Computed values

Within r2SCAN meta-GGA, an excess Mo atom in non-crystalline TiN (relaxed from the largest voids, mean over sites) (remark: a learned potential made the glass) is found to have a Bader charge of Mo (at rest) of 0.81 e, a Bader volume of Mo (at rest) of 14.7 Å³, a magnetic moment of Mo (at rest) of 0.0 μB and a distance from Mo to its nearest atom (at rest) of 2.05 Å.